Bi7O5F11 (space group No. 5), at 300 K by r2SCAN => ω at 50% κph accumulation (100 nm grains) 34 1/cm, ω at 90% κph accumulation (100 nm grains) 233 1/cm
RuSbO4 (space group No. 109), at 300 K by r2SCAN => ω at 50% κph accumulation (100 nm grains) 127 1/cm, ω at 90% κph accumulation (100 nm grains) 261 1/cm
tritin tetraoxide (Sn3O4) (space group No. 55), at 300 K by r2SCAN => ω at 50% κph accumulation (100 nm grains) 68 1/cm, ω at 90% κph accumulation (100 nm grains) 232 1/cm
Cs2Pd3S4 (space group No. 69), at 300 K by r2SCAN+rVV10 => ω at 50% κph accumulation (100 nm grains) 82 1/cm, ω at 90% κph accumulation (100 nm grains) 143 1/cm
aluminium monoselenide (AlSe) (space group No. 12), at 600 K by r2SCAN+rVV10 => ω at 50% κph accumulation (100 nm grains) 65 1/cm, ω at 90% κph accumulation (100 nm grains) 119 1/cm
lanthanum oxyselenide (La2O2Se) (space group No. 164), at 600 K by r2SCAN => ω at 50% κph accumulation (100 nm grains) 78 1/cm, ω at 90% κph accumulation (100 nm grains) 130 1/cm
rubidium calcium tribromide (RbCaBr3) (space group No. 62), at 300 K by r2SCAN+rVV10 => ω at 50% κph accumulation (100 nm grains) 102 1/cm, ω at 90% κph accumulation (100 nm grains) 141 1/cm
NiScF6 (space group R-3), at 600 K by r2SCAN+U => ω at 50% κph accumulation (100 nm grains) 83 1/cm, ω at 90% κph accumulation (100 nm grains) 351 1/cm
SrMnPtO6 (space group No. 149), at 600 K by r2SCAN => ω at 50% κph accumulation (100 nm grains) 70 1/cm, ω at 90% κph accumulation (100 nm grains) 214 1/cm
FeScIn2O6 (space group No. 146), at 300 K by r2SCAN+U => ω at 50% κph accumulation (100 nm grains) 91 1/cm, ω at 90% κph accumulation (100 nm grains) 226 1/cm
matlockite-type gadolinium oxide chloride, at 300 K by r2SCAN => ω at 50% κph accumulation (100 nm grains) 101 1/cm, ω at 90% κph accumulation (100 nm grains) 415 1/cm
TeSe2 (space group No. 5), at 300 K by r2SCAN+rVV10 => ω at 50% κph accumulation (100 nm grains) 40 1/cm, ω at 90% κph accumulation (100 nm grains) 89 1/cm
SrTi(BO3)2 (space group R-3), at 300 K by r2SCAN => ω at 50% κph accumulation (100 nm grains) 87 1/cm, ω at 90% κph accumulation (100 nm grains) 285 1/cm
ordered Mg0.75Zn0.25O (space group No. 65), at 300 K by r2SCAN => ω at 50% κph accumulation (100 nm grains) 242 1/cm, ω at 90% κph accumulation (100 nm grains) 416 1/cm
LTT Nd2NiO4, at 300 K by r2SCAN+U => ω at 50% κph accumulation (100 nm grains) 71 1/cm, ω at 90% κph accumulation (100 nm grains) 288 1/cm
Sr2Re6S11 (space group No. 167), at 300 K by r2SCAN => ω at 50% κph accumulation (100 nm grains) 36 1/cm, ω at 90% κph accumulation (100 nm grains) 158 1/cm
La3YFe4O12 (space group No. 6), at 300 K by r2SCAN+U => ω at 50% κph accumulation (100 nm grains) 69 1/cm, ω at 90% κph accumulation (100 nm grains) 269 1/cm
CuRhGeS4 (space group No. 74), at 300 K by r2SCAN => ω at 50% κph accumulation (100 nm grains) 74 1/cm, ω at 90% κph accumulation (100 nm grains) 161 1/cm
dirhodium trisulfide (Rh2S3) (space group No. 167), at 600 K by r2SCAN => ω at 50% κph accumulation (100 nm grains) 102 1/cm, ω at 90% κph accumulation (100 nm grains) 167 1/cm
Ca4As2Se (space group Fd-3m), at 600 K by r2SCAN+rVV10 => ω at 50% κph accumulation (100 nm grains) 48 1/cm, ω at 90% κph accumulation (100 nm grains) 122 1/cm
cadmium(II) selenide (CdSe) (space group No. 186), at 300 K by r2SCAN+rVV10 => ω at 50% κph accumulation (100 nm grains) 38 1/cm, ω at 90% κph accumulation (100 nm grains) 105 1/cm
La3NiGaS7 (space group No. 173), at 600 K by r2SCAN => ω at 50% κph accumulation (100 nm grains) 37 1/cm, ω at 90% κph accumulation (100 nm grains) 101 1/cm
Ba2GdInSe5 (space group No. 36), at 300 K by r2SCAN+rVV10 => ω at 50% κph accumulation (100 nm grains) 44 1/cm, ω at 90% κph accumulation (100 nm grains) 100 1/cm
Sr2MgRhO6 (space group I4/m), at 300 K by r2SCAN => ω at 50% κph accumulation (100 nm grains) 116 1/cm, ω at 90% κph accumulation (100 nm grains) 554 1/cm
BaMgO2 (space group No. 152), at 300 K by r2SCAN => ω at 50% κph accumulation (100 nm grains) 56 1/cm, ω at 90% κph accumulation (100 nm grains) 339 1/cm
BaCo2Si2O7 (space group No. 15), at 300 K by r2SCAN+U => ω at 50% κph accumulation (100 nm grains) 43 1/cm, ω at 90% κph accumulation (100 nm grains) 177 1/cm
NiU2O6 (space group No. 150), at 600 K by r2SCAN+U => ω at 50% κph accumulation (100 nm grains) 57 1/cm, ω at 90% κph accumulation (100 nm grains) 135 1/cm
Ca4CeN4 (space group No. 12), at 600 K by r2SCAN => ω at 50% κph accumulation (100 nm grains) 79 1/cm, ω at 90% κph accumulation (100 nm grains) 251 1/cm
NaVSi2O6 (space group No. 15), at 300 K by r2SCAN+U => ω at 50% κph accumulation (100 nm grains) 115 1/cm, ω at 90% κph accumulation (100 nm grains) 335 1/cm
SnGeO3 (space group R-3), at 300 K by r2SCAN+rVV10 => ω at 50% κph accumulation (100 nm grains) 72 1/cm, ω at 90% κph accumulation (100 nm grains) 222 1/cm
Cs2CeCl6 (space group P-3m1), at 300 K by r2SCAN+rVV10 => ω at 50% κph accumulation (100 nm grains) 35 1/cm, ω at 90% κph accumulation (100 nm grains) 248 1/cm
SrGd2O4 (space group No. 227), at 300 K by r2SCAN => ω at 50% κph accumulation (100 nm grains) 61 1/cm, ω at 90% κph accumulation (100 nm grains) 158 1/cm